Within transition-state theory on RPBE with PBEsol's prefactor, a single Fe adatom at an A step (with a square microfacet) of Pt(111) (remark: the same calculation in r2SCAN+rVV10 missed its lab check on barriers) is found to have a rate per path of descending the step by a hop (25 °C) of 16000 s⁻¹, a rate per path of descending the step by a hop (100 °C) of 730000 s⁻¹, a rate per path of descending the step by a hop (250 °C) of 5.8e+07 s⁻¹ and a rate per path of descending the step by a hop (400 °C) of 6.6e+08 s⁻¹.